Crystal & System & Method & Remark & Core-level Zn 2p3/2 binding energy (from the vacuum level of the adsorbate-free surface, calibrated to one measured line) [eV] \\
\hline
clean amorphous InGaZnO$_4$ & surface Zn atom (bonded to 4 O; 1.6 Å below the adsorbate-free surface's top heavy atom) beside intact adsorbed SiH(NMe2)3, coverage 0.86 per nm² & r2SCAN ΔSCF on r2SCAN+rVV10 geometries & its lab check passed, but had no case like this; one small patch, and a learned potential made the glass; its calibration, in a metal, may not carry over; at best metastable, as a reacted form is lower; a bond of the surface opens & 1027.30 \\
(0001)-oriented wurtzite-phase ZnO, surface-hydroxylated to 5.6 bridging OH groups/nm² & surface Zn atom (bonded to 3 O, and to N of the adsorbate; 1.1 Å below the adsorbate-free surface's top heavy atom) beside the adsorbed product of the step OH* + aniline → NHPh* + H2O, coverage 0.92 per nm² & PBEsol ΔSCF on r2SCAN+rVV10 geometries & the slab has an unscreened polarization field; the slab's own field lowers the top's lines by roughly 0.2 eV against the substrate's; its calibration, in a metal, may not carry over; the product may have lower forms & 1024.23 \\